First-principles data

| crystal | space group | case | method | remark | result |
|---|---|---|---|---|---|
| Mo₄S₅Se₃ | Cm, no. 8 | -1.2% biaxial strain in the (100) plane | GFN1-xTB (tight binding) | doubtful: it relaxed to a cell whose proportions differ from the given one's by over 8% | conduction-band effective mass 0.97 m_0 |
| ruthenium bismuth iron oxide (RuBi₂FeO₆) | R3, no. 146 | - | GGA-PBEsol | - | V/N 12.1 A^3/atom |
| La-Pt-Bi compound LaPtBi | F4̄3m, no. 216 | on the lattice of LuPtBi | GGA-PBEsol | - | mean NN distance 2.850 Å; La-site bond length averaged over the 4 nearest neighbours 2.850 Å |
| SrCaRu2O6 | Imm2 | +2% uniaxial strain along [100], other dimensions held | SevenNet-l3i5 (machine-learned potential) | - | energy difference ΔE with respect to the unstrained lattice 3.428 meV/atom; uniaxial stress σ (positive in tension) 4.460 GPa |
| fluorite-type CoSi₂ | Fm3̄m, no. 225 | +0.8% biaxial strain in the (001) plane | PET-MAD-S 1.6 (machine-learned potential) | - | energy difference ΔE with respect to the unstrained lattice 0.542 meV/atom; ⟨σ∥⟩ (tension positive) 1.184 GPa |
| strontium calcium fluoride (SrCa₃F₈) | Pm3̄m, no. 221 | +3% uniaxial strain along [111] | GW (G0W0@PBE) | - | calculated band-gap energy 10.41 eV |
| AgAl3 | C2/m | - | DFT-LDA | - | density of states within about 0.2 eV of the Fermi energy 0.349 states/eV per atom |
| gallium aluminum nitride (GaAlN₂) | Cm, no. 8 | -1% biaxial strain in the (001) plane | GGA-PBE | - | calculated lowest direct band-gap energy E_dir 2.840 eV |